At the PW91 level, ZrTiHf2O8 (P-42m) (remark: doubtful: it includes the strain energy of another functional's geometry) shows a ΔH_mix relative to Hf3ZrO8 (P-42m) and Ti3ZrO8 (P-42m) of -29.00 meV/atom.
At the SevenNet-l3i5 (machine-learned potential) level, ZrTi2HfO8 (P422) (remark: doubtful: the cell and its end members may not have kept one structure) shows a ΔH_mix relative to Hf3ZrO8 (P-42m) and Ti3ZrO8 (P-42m) of -39.30 meV/atom.